DFT results

3C-silicon carbide, substitutional cobalt impurity at the silicon site, net spin 4 μB at charge -1 and 3 μB at charge -2 by r2SCAN meta-GGA (remark: the spin is unsure) -> configuration coordinate displacement ΔQ for the -1/-2 transition 0.42 amu^½ Å, largest single-atom relaxation between charge states -1 and -2 0.02 Å
diamond cubic silicon, substitutional selenium paired with substitutional nitrogen, net spin 0 μB at charge +1 and 1 μB at charge 0 by DD-r²SCAN (remark: depends on the cell's size) -> configuration coordinate displacement ΔQ for the +1/0 transition 0.54 amu^½ Å, largest single-atom relaxation between charge states +1 and 0 0.03 Å
alpha-aluminium oxide (R3̄c), substitutional tellurium impurity at the oxygen site, net spin 0 μB at charge 0 and 1 μB at charge -1 by HSE06 hybrid DFT (remark: one charge is never the lowest (negative U)) -> configuration coordinate displacement ΔQ for the 0/-1 transition 6.90 amu^½ Å, largest single-atom relaxation between charge states 0 and -1 0.83 Å
alpha-quartz SiO2 (P3221), C on Si's site next to Ge on Si's site, net spin 1 μB at charge +1 and 0 μB at charge 0 by r2SCAN meta-GGA -> configuration coordinate displacement ΔQ for the +1/0 transition 5.94 amu^½ Å, largest single-atom relaxation between charge states +1 and 0 0.74 Å